formula & case & theory & remark & ΔE$_{diss}$(0 K) [eV] \\
\hline
gas-phase dissociation GaMe(SMe) → GaMe + SMe & - & B2GP-PLYP-D3(BJ)//ωB97X-D3(BJ) & not checked against measurements & 1.85 \\
reaction GeH(CF$_{3}$)(g) → GeH(g) + CF$_{3}$(g) & - & r2SCAN-D4//ωB97X-D3(BJ) & not checked against measurements & 2.50 \\
gas-phase dissociation GaCl(NEtMe) → Ga(NEtMe) + Cl & - & CCSD(T)//ωB97X-D3(BJ) & not checked against measurements & 2.43 \\
reaction GaBr$_{2}$I(g) → GaBrI(g) + Br(g) & - & r2SCAN-D4//ωB97X-D3(BJ) & not checked against measurements & 3.43 \\
reaction SnH$_{3}$(CF$_{3}$)(g) → SnH$_{3}$(g) + CF$_{3}$(g) & - & r2SCAN-D4//ωB97X-D3(BJ) & not checked against measurements & 2.59 \\
reaction GeH$_{2}$(C$_{2}$H$_{4}$)(g) → GeH$_{2}$(g) + C$_{2}$H$_{4}$(g) & - & ωB97M-V//ωB97X-D3(BJ) & not checked against measurements & 0.66 \\
gas-phase dissociation CoCl2(PMe3) → CoCl(PMe3) + Cl & - & r2SCAN-D4//ωB97X-D3(BJ) & not checked against measurements & 3.59 \\
gas-phase dissociation Ru(NMe2)3 → Ru(NMe2)2 + NMe2 & - & ωB97M-V//ωB97X-D3(BJ) & not checked against measurements & 2.96 \\
W + NH$_{3}$ dissociation channel of the isolated W(NH$_{3}$) molecule & - & B2GP-PLYP-D3(BJ)//ωB97X-D3(BJ) & not checked against measurements; a ground state's spin is unsure & 1.20 \\
the gas-phase dissociation ScF2 → ScF + F & - & ωB97M-V//ωB97X-D3(BJ) & not checked against measurements; spin-contaminated & 6.37 \\
the gas-phase dissociation HONO → NO + OH & parent molecule: nitrous acid & r2SCAN-D4//ωB97X-D3(BJ) & not checked against measurements & 2.13 \\
reaction CCl$_{2}$I(g) → CClI(g) + Cl(g) & - & ωB97M-V//ωB97X-D3(BJ) & not checked against measurements & 3.04 \\
the gas-phase dissociation AlH2(NEtMe2) → AlH2 + NEtMe2 & - & B2GP-PLYP-D3(BJ)//ωB97X-D3(BJ) & not checked against measurements & 1.17 \\
the gas-phase dissociation 4-MeC6H4NH2 → C6H6N (SMILES Nc1cc[c]cc1) + CH3 & parent molecule: 4-methylaniline & ωB97M-V//ωB97X-D3(BJ) & not checked against measurements & 4.48 \\
gas-phase dissociation SiCl3(NEtMe) → SiCl2(NEtMe) + Cl & - & B2GP-PLYP-D3(BJ)//ωB97X-D3(BJ) & not checked against measurements & 4.66 \\
gas-phase dissociation TeMe(SMe) → Te(SMe) + CH3 & - & CCSD(T)//ωB97X-D3(BJ) & not checked against measurements & 2.14 \\
reaction CHF$_{2}$I(g) → CHF$_{2}$(g) + I(g) & - & CCSD(T)//ωB97X-D3(BJ) & not checked against measurements & 2.19 \\
the gas-phase dissociation Si(NMe2)3(OH) → Si(NMe2)3 + OH & - & ωB97M-V//ωB97X-D3(BJ) & not checked against measurements & 5.79 \\
gas-phase dissociation SnEt → Sn + C2H5 & - & CCSD(T)//ωB97X-D3(BJ) & not checked against measurements; an atom's spin-orbit lowering may be too small & 2.04 \\
vapor-phase Mo(CO)2(NO) splitting into neutral Mo(CO)(NO) and CO fragments & - & PBE0-D3(BJ)//ωB97X-D3(BJ) & not checked against measurements; a ground state's spin is unsure & 1.82 \\
the gas-phase dissociation AcOMe → CH3CO + OCH3 & parent molecule: methyl acetate & PBE0-D3(BJ)//ωB97X-D3(BJ) & not checked against measurements & 4.11 \\
the gas-phase dissociation EtCHO → C2H5 + HCO & parent molecule: propanal & CCSD(T)//ωB97X-D3(BJ) & not checked against measurements & 3.53 \\
reaction AlH(OH)$_{2}$(g) → AlH(OH)(g) + OH(g) & - & PBE0-D3(BJ)//ωB97X-D3(BJ) & not checked against measurements & 5.29 \\
gas-phase dissociation GeMe(NMe2) → GeMe + NMe2 & - & ωB97M-V//ωB97X-D3(BJ) & not checked against measurements & 3.24 \\